{"compound": "Ar at the Σ7 [-111] symmetric tilt boundary with a (321) boundary plane in bcc Mo", "system": "substituting on the most open Mo site, one solute atom per 0.93 nm²", "method": "r2SCAN meta-GGA", "remark": "this method missed its lab check", "segregation energy relative to a substitutional site in bulk Mo (negative = favorable segregation) [eV]": -2.19}